| Compound | System | Method | Remark | Result |
|---|---|---|---|---|
| polar orthorhombic (Pca21) Hf0.5Zr0.5O2 with Y on 6.25% of the cation sites, Ge on 3.12% of the cation sites and compensating vacancies on 1.56% of the O sites | stress-free, one quasi-random Zr15Hf14Y2GeO63 cell, single domain, axis 1 the long one and 3 along the polarization as counted from fluorite | LDA | not checked against measurements; functionals disagree widely | piezoelectric stress coefficient e$_{33}$ -1.32 C/m2 |
| La-doped wurtzite Al$_{0.83}$Sc$_{0.17}$N with La on 12.5% of cation sites | fully relaxed, single Al$_{34}$Sc$_{8}$La$_{6}$N$_{48}$ SQS, single domain | LDA | not checked against measurements | piezoelectric stress coefficient e$_{33}$ 2.28 C/m2; piezoelectric stress coefficient e$_{31}$ -0.74 C/m2; piezoelectric stress coefficient e$_{15}$ -0.53 C/m2; e31,f piezoelectric coefficient of a substrate-clamped film -1.96 C/m2 |
| polar orthorhombic (Pca21) Hf0.5Zr0.5O2 with Al on 6.25% of the cation sites, Sc on 6.25% of the cation sites and compensating vacancies on 3.12% of the O sites | stress-free, one quasi-random Hf14Zr14Al2Sc2O62 cell, single domain, axis 1 the long one and 3 along the polarization as counted from fluorite | r2SCAN | not checked against measurements; a more distorted form of the stress-free polar phase is lower | piezoelectric stress coefficient e$_{33}$ -1.68 C/m2; piezoelectric stress coefficient e$_{31}$ -1.79 C/m2; piezoelectric stress coefficient e$_{32}$ -2.03 C/m2; piezoelectric stress coefficient e$_{15}$ -0.32 C/m2; piezoelectric stress coefficient e$_{24}$ 0.95 C/m2 |
| wurtzite AlN with La on 25% of the cation sites, with the dopants filling whole columns along c | stress-free, Al36La12N48 cell, single domain | HSE06 | not checked against measurements | piezoelectric stress coefficient e$_{33}$ 0.83 C/m2; piezoelectric stress coefficient e$_{31}$ -0.41 C/m2; piezoelectric stress coefficient e$_{15}$ -0.51 C/m2; e31,f piezoelectric coefficient of a substrate-clamped film -0.62 C/m2 |